Simulation summary

r2SCAN gives BaZn₂GaSn (space group I4mm, #107) a states at the Fermi level of 0.33 per eV per atom.
r2SCAN+rVV10 predicts that Y₈SnBi₅ (space group I-4, #82) has a states at the Fermi level of 0.43 per eV per atom.